Simulation summary

GGA-PBE gives Co4Cu3Al7 in P3m1 a volume of 13.2 Å³/atom.